Computed values

Compound	Symmetry	System	experiment	Theory	Remark	Surface energy γ [J m⁻²]
PdF4	I41md	(100) surface, 6.6 Å film	-	PET-OMAD-S (machine-learned potential)	-	0.65
(11-20) PbHCl surface	#194	7.8 Å slab	-	r²SCAN	doubtful: it includes the strain energy of another functional's geometry	0.10
(010) BiSn3Ni3 surface	#8	8.2 Å slab	-	MACE-MPA-0 (machine-learned potential)	-	0.86
(110) AgNaO surface	#139	19.9 Å slab	-	GGA-PBEsol	-	0.33
(11-20) 2H-indium(III) arsenide surface	-	10.7 Å slab	InAs (F-43m): surface energy 0.43 J/m² (single crystal, (110) face, indentation)	GGA-PBEsol	-	0.48
(001) NiPt2Te3 surface	#12	7.6 Å slab	-	GGA-PBEsol	-	0.65
(110) B1 caesium chloride surface	-	4.9 Å slab	-	GGA-PBEsol	-	0.17
(100) WGeSi surface	#107	6.6 Å slab	-	LDA	doubtful: it includes the strain energy of another functional's geometry	2.67
(11-20) W2TaC3 surface	#187	8.8 Å slab	-	GGA-PBE	doubtful: it includes the strain energy of another functional's geometry	3.53
(11-20) Ga2AlAs3 surface	#156	10.0 Å slab	-	rev-vdW-DF2	doubtful: it includes the strain energy of another functional's geometry	0.80
(110) Pd2ZnMn surface	#47	6.7 Å slab	-	GGA-PBE	-	1.23
(100) AlNi2Y2 surface	#71	8.3 Å slab	-	PET-OMat-S (machine-learned potential)	-	1.34
(001) SnNi surface	#62	8.7 Å slab	-	LDA	doubtful: it includes the strain energy of another functional's geometry	1.24
β-Si3N4	P63/m	(0001) surface, 5.8 Å film	Si3N4 (phase not stated): mean surface energy 1.8 J/m² (clean powder surface)	AM05	doubtful: it includes the strain energy of another functional's geometry	2.82
VCoCu	Imm2	(010) surface, 14.0 Å film	-	r2SCAN+rVV10	-	3.36
(10-10) MoVN2 surface	#164	7.3 Å slab	-	LDA	doubtful: it includes the strain energy of another functional's geometry	2.57
(100) CoFe4 surface	#12	6.9 Å slab	-	r²SCAN	doubtful: it includes the strain energy of another functional's geometry	3.41
(010) MoHfAs4 surface	#8	10.1 Å slab	-	GGA-PBEsol	-	1.65
AuCuSnBi	P3m1	(11-20) surface, 6.7 Å film	-	r²SCAN	doubtful: it includes the strain energy of another functional's geometry	0.66
(010) Ga2InAs3 surface	#44	18.7 Å slab	-	PBE+D3	doubtful: it includes the strain energy of another functional's geometry	0.77
(11-20) Pb2GaHg2Pt surface	#166	4.7 Å slab	-	SevenNet-0 (machine-learned potential)	-	0.26
(11-20) Zn3S2Se surface	#160	5.8 Å slab	-	LDA	doubtful: it includes the strain energy of another functional's geometry	0.68
(11-20) B2AlAsSb2 surface	#156	3.8 Å slab	-	GGA-PBE	doubtful: it includes the strain energy of another functional's geometry	0.68
PtNiGeSi	Pmc21	(010) surface, 18.0 Å film	-	GGA-PBEsol	doubtful: it includes the strain energy of another functional's geometry	2.07